DFT results

ordered Hf0.5Zr0.5O2 in Pc, C_O defect, polar orthorhombic phase, Hf and Zr in alternate (001) planes, charge +1, spin 1/2, on the O site with 2 Hf and 2 Zr at a mean 2.19 Å, about C1 symmetry by PBEsol on HSE06 geometries (remark: this charge is never the stable one) → total carbon spin population 0.58 electrons, total hafnium spin population 0.11 electrons, total oxygen spin population 0.29 electrons, total zirconium spin population 0.02 electrons
rearranged form of bare β-Si3N4(0001), after replacing 2 N by 3 O at 4.0 places per nm², 1.50 nm² cell by r2SCAN+rVV10 (remark: a rebuilt layer, which a real surface needn't reach; from a provisional projection) → mean O-Si ICOHP for added O bonded to 2 Si -8.69 eV, average covalent bond order ICOBI between O and Si for newly added O bonded to 2 Si 0.76
diamond cubic Si in Fd-3m, Zn_Si-H_i associate, charge 0, spin 1/2, about C1 symmetry, nucleus: Si with 4 Si at 2.36 to 2.37 Å, 7.77 Å from the atom with the most spin by hybrid DFT (HSE06) (remark: probably depends on the cell's size; the isotropic part lacks core polarization) → ²⁹Si isotropic hf coupling (Axx + Ayy + Azz)/3 -8.12 MHz, ²⁹Si anisotropic hyperfine parameter b (with A∥ = a + 2b) -3.89 MHz
gaseous InHEt, name: ethylhydridoindium by ωB97M-V without VV10//ωB97X-D3(BJ) (remark: not checked against measurements) → static isotropic electronic polarizability α_iso 11.4 Å³
O in place of one Si atom in the top plane of the Ni/Si-terminated NiSi(010) surface, axes b < a < c, O relaxes off the site by RPBE on rescaled rev-vdW-DF2 geometries (remark: the same calculation in rev-vdW-DF2 missed its lab check on pure metals; a host atom moved far off its site) → O_Si defect formation energy with chemical potentials from gas-phase H2O minus H2 for O and the elemental solid for Si 0.97 eV, segregation energy relative to the equivalent site 5.0 Å below the surface (negative if this site is favored) -2.34 eV
gallium zinc oxide (amorphous, 2 Ga per 1 Zn), Zn atom (neighbours O at 1.93, 1.99 and 2.09 Å; H at 1.72 Å; nearest metal Zn at 2.71 Å; 1.72 Å from the defect) at interstitial H (charge -1; as H on metal; nearest metals Zn at 1.7 Å, Zn at 1.8 Å, Zn at 1.9 Å, Ga at 3.1 Å and Ga at 3.5 Å) by LAK on r2SCAN geometries (remark: such values missed their lab check; a learned potential made the glass; usually not the lowest form at this charge; includes a lasting rearrangement of the glass) → zinc-67 quadrupolar coupling C_Q -16.2 MHz, EFG asymmetry parameter η 0.63
monoclinic ZrO2(-111), hydroxylated (4.5 bridging OH per nm²), butylphosphonic acid adsorbed, 1.33 nm² cell by optB88-vdW//r2SCAN+rVV10 (remark: not checked against measurements; includes a rearrangement of the surface) → ΔE_ads for the molecularly adsorbed state (negative = stable) -2.44 eV
the reaction Co(tmeda)Cl2* → CoCl2* + tmeda* on Si-terminated CoSi2(111), tmeda: tetramethylethylenediamine by harmonic transition-state theory on rev-vdW-DF2 (remark: this method missed its lab check on barriers; the barrier may be far too high, as the path may not begin at the reactant's lowest pose; only an estimate, as no saddle converged) → log10 kf(200 °C) in s⁻¹ 7.4, log10 kf(300 °C) in s⁻¹ 8.0, log10 kf(400 °C) in s⁻¹ 8.5, log10 kb (s⁻¹ per site, unit coverages) at 300 °C 0.2, log₁₀ of the surface reaction probability per collision from the gas phase at 300 °C 0.0